Sr2O5I (1 0 0) in C2, d_slab = 4.5 Å / DFT-r2SCAN / nearest-neighbor distance averaged over all atoms 2.052 Å / separation of the film's two opposite outermost atomic planes 3.497 Å / shortest interatomic distance d_min 1.872 Å
Li6P2Te3Se5 in P1 / BLYP / volume 27.9 Å^3/atom
MgZnCdSe2Te in Cmc21 / DFT-PBEsol / CBM effective mass 0.11 mₑ
Hf2TiSe4Te2 in C2/m, 2D sheet, 1-layer / r2SCAN+D3(BJ) / cleaving energy 0.35 J/m^2
LiSnBr3 in P-1, selenium on the bromine site (SeBr) (next to 1 Li), 1/18 substitution / DFT-HSE06 / computed largest energy gap near the Fermi level 1.711 eV / computed HOMO-LUMO gap 0.973 eV / net μ_spin per cell 1 Bohr magnetons / largest atomic spin magnetic moment 0.250 Bohr magnetons
beta1-Cu3Al in Fm-3m, chromium on the copper site (CrCu) (next to 4 Al and 4 Cu), 1/24 substitution / HSEsol / density of states within about 0.4 eV of the Fermi energy 0.232 states/eV per atom / spin polarization ratio near the Fermi energy -3.30 % / largest atomic spin magnetic moment 3.730 Bohr magnetons
NdNi2Sb2 in P4/nmm / DFT-PBEsol / magnetization M 0.68 Bohr magnetons per atom
Mg2Pd4AuBi (11-20) in R-3m, d_slab = 4.5 Å / DFT-HSE06 / work function Φ 4.16 eV